First-principles data

LiCrP2O7 in C2, (20-1) surface | r²SCAN+U (remark: may be polar) | E_surf: 1.42 J/m²
VTiO₃ in R3c, rhombohedral, (011̄2) slab | r²SCAN+U (remark: may be polar) | E_surf: 1.45 J/m²
MoSb₁₄O₂₄ in P1, triclinic, (11̄1) slab | DFT (r2SCAN) | E_surf: 0.13 J/m²
GaLaBaO₄ in P2₁2₁2₁, orthorhombic, (011) slab | DFT (r2SCAN) | E_surf: 1.01 J/m²
Ga₃ZnNd in I4̄m2, tetragonal, (110) slab | DFT (r2SCAN) | E_surf: 0.86 J/m²
ZrCuKSe₃ in Cmcm, orthorhombic, (010) slab | DFT (r2SCAN) (remark: may be polar) | E_surf: 0.67 J/m²
Zn₂Ag₃SbO₆ in R3̄c, rhombohedral, (112̄0) slab | DFT (r2SCAN) | E_surf: 0.89 J/m²
Fe13Ga3 in Amm2, (011) surface | DFT (r2SCAN) | E_surf: 2.06 J/m²